Simulation summary

- Si(001) with an overlayer of SiO₂ (model 3), Si atom (bonded to 1 H at 1.48 Å and 3 Si at 2.31 to 2.33 Å; bonded to the added H; 2.1 Å into the Si from the interface) at a Si vacancy with added 3 H (charge 0; spin moment 1 μB; 3.3 Å into the Si from the interface) in a stack: PBEsol ΔSCF on HSE06 geometries (remark: atoms' shifts narrowly missed their lab check; one small model of the interface; the frozen core made Si's shifts 12% too large in test molecules) Si 2p initial-state shift with respect to the average binding energy in the interior of the silicon without the defect -0.52 eV, final-state component of the Si 2p CLS (vs. defect-free Si interior average) 0.31 eV